WMo2Si6 [Fmmm, no. 69], (010) face, slab thickness = 7.8 Å by SG4 => electronic density of states near the Fermi level (within about 0.2 eV) 0.589 states/eV per atom
In4Bi [C2/m, no. 12], (010) face, slab thickness = 9.4 Å by PBEsol+D3(BJ) => electronic density of states near the Fermi level (within about 0.2 eV) 0.511 states/eV per atom
MnNi2, (001) film, about 11 Å thick ({100} on the underlying cubic axes), with Pd for the outermost Mn by DFT-HSE06 => electronic density of states near the Fermi level (within about 0.2 eV) 0.220 states/eV per atom, DOS spin polarization near EF -23.47 %, largest on-site spin moment 3.878 Bohr magnetons
TiAuAl [I4mm, no. 107], (100) face, slab thickness = 8.8 Å by v2-sregTM => electronic density of states near the Fermi level (within about 0.2 eV) 0.787 states/eV per atom
Mg4ScRh5 [P4/mmm, no. 123], (110) face, slab thickness = 6.6 Å by DFT-r2SCAN => electronic density of states near the Fermi level (within about 0.2 eV) 0.764 states/eV per atom
Mg3Au2Ag2 [R-3m, no. 166] by DFT-r2SCAN => electronic density of states near the Fermi level (within about 0.2 eV) 0.272 states/eV per atom
Sc5IrNi4 [P4/mmm, no. 123], (101) face, slab thickness = 9.2 Å by DFT-HSE06 => electronic density of states near the Fermi level (within about 0.2 eV) 0.444 states/eV per atom
GaAlAsSb [Cm, no. 8], (010) face, slab thickness = 13.3 Å by r2SCAN+D3(BJ) => electronic density of states near the Fermi level (within about 0.2 eV) 0.310 states/eV per atom
Y6C2N [C2/m] by BEEF-vdW => electronic density of states near the Fermi level (within about 0.2 eV) 0.833 states/eV per atom
Mg2Pd3Sb [P-3m1, no. 164], (11-20) face, slab thickness = 4.5 Å by r2SCAN+D3(BJ) (remark: doubtful) => electronic density of states near the Fermi level (within about 0.2 eV) 0.307 states/eV per atom
PuRh3 [Pm-3m, no. 221], (111) face, slab thickness = 9.1 Å by DFT-r2SCAN => electronic density of states near the Fermi level (within about 0.2 eV) 2.462 states/eV per atom
V2FePt3 [Cmmm, no. 65], (010) face, slab thickness = 5.7 Å by DFT-PBEsol (remark: not the ground state; doubtful) => electronic density of states near the Fermi level (within about 0.2 eV) 1.253 states/eV per atom, DOS spin polarization near EF 56.88 %, largest on-site spin moment 2.508 Bohr magnetons
Hf3CSb [Cmcm, no. 63], (100) face, slab thickness = 3.5 Å by DFT-PBEsol => electronic density of states near the Fermi level (within about 0.2 eV) 0.819 states/eV per atom
Sc5Sb4Te [I4/m, no. 87], (001) face, slab thickness = 11.6 Å by DFT-PBEsol => electronic density of states near the Fermi level (within about 0.2 eV) 0.249 states/eV per atom
BaYPt2P2 [P-3m1, no. 164] by v2-sregTM => electronic density of states near the Fermi level (within about 0.2 eV) 0.225 states/eV per atom
ZrSnSe4 [C2/m], sheet, 2 layers by rev-vdW-DF2 => electronic density of states near the Fermi level (within about 0.2 eV) 0.253 states/eV per atom